crystal  symmetry  case  method  remark  result
Co2RhNi2Al5  Amm2, no. 38  -  PET-OMat-S (machine-learned potential)  -  average volume per atom 12.2 Å^3/atom
Sc2IrCo  Fm-3m, no. 225  -  PET-OMat-S (machine-learned potential)  -  average volume per atom 16.1 Å^3/atom
K2NiF4-type Ba2ZrO4  -  under +4.5% shear between [001] and [100]  GGA-PBEsol  doubtful  hole effective mass m_h* harmonically averaged over directions 1.555 m0
Ir3Ni4  C2/m, no. 12  -  GGA-PBEsol  -  DOS within ~0.2 eV of E_F 1.307 states/eV per atom
double perovskite barium magnesium tungstate  -  -  WC  -  calculated minimum direct energy gap 2.952 eV
Co2NiGa  P4/mmm, no. 123  -  LDA  -  magnetization M 0.67 μB/atom
IrSnSe4  P2/m  -  r2SCAN+D3(BJ)-ATM  -  E_form -0.42 eV atom⁻¹
LaBi (lanthanum bismuthide)  P4/mmm, no. 123  P = 3 GPa  GGA-PBEsol  -  DOS within ~0.2 eV of E_F 0.478 states/eV per atom
Sc4BiSe3  Pmmm, no. 47  -  HSE  -  Debye temperature from elastic wave velocities 319.6 K
ZrSiSe4  I41/a, no. 88  -  r²SCAN  -  E_form -0.81 eV atom⁻¹
Co4FePtNi12  P-1, no. 2  under uniaxial strain of +2% in the [100] direction, other dimensions fixed  HSE  -  DOS within ~0.4 eV of E_F 0.242 states/eV per atom; spin polarization P close to the Fermi level -13.13 %; maximum site-projected spin moment 3.368 μB
Mg3Y2Co2  C2/m, no. 12  -  GGA-PBEsol  -  average volume per atom 20.0 Å^3/atom
Ga5AlP4As2  Cm, no. 8  -  GGA-PBEsol  -  average volume per atom 21.0 Å^3/atom
Nb2WHfO8  Cmmm, no. 65  -  r2SCAN+D3(BJ)  -  DOS within ~0.4 eV of E_F 0.406 states/eV per atom
Nb3VS10  Pm, no. 6  -  r²SCAN  -  average volume per atom 28.4 Å^3/atom
Pb2HgSSe2  I4mm, no. 107  -  PET-OMAD-S (machine-learned potential)  -  elastic tensor component C44 8.97 GPa; Poisson's ratio (Voigt–Reuss–Hill average) 0.348; longitudinal wave speed c_L in a polycrystal 3.015 km/s; transverse elastic wave velocity in the polycrystal 1.455 km/s; Debye temperature from elastic wave velocities 165.1 K
GdLiS2  R-3m  -  revPBE0  -  magnetization M 1.75 μB/atom
HfZrIr2Co2Cd2  P-4m2, no. 115  -  HSE  -  E_form -0.27 eV atom⁻¹
BaCu2O3  Cmmm, no. 65  -  LDA  -  DOS within ~0.4 eV of E_F 0.303 states/eV per atom
InSeBr  P3m1  -  HSEsol  -  onset energy of strong light absorption (abs. coeff. 10/μm) 3.126 eV; reflectance R at λ = 589 nm 19.93 %; refractive index at 589 nm 2.613; extinction coefficient k at 589 nm 0.000; refractive index at 193 nm 2.456; extinction coefficient k at 193 nm 2.008
Mg2LuTaO6  R3, no. 146  -  r²SCAN  doubtful  electron effective mass m* 2.05 m0
LaPb2TaO6  I4/m, no. 87  -  GGA-PBEsol  -  calculated bandgap 1.50 eV
ordered Ta1.75Nb0.25C  Pm, no. 6  -  GGA-PBEsol  -  DOS within ~0.4 eV of E_F 0.280 states/eV per atom
Fe3Co4Ni5  Pmm2, no. 25  (001) plane strained biaxially by +0.5%  PET-OMat-S (machine-learned potential)  -  average volume per atom 11.0 Å^3/atom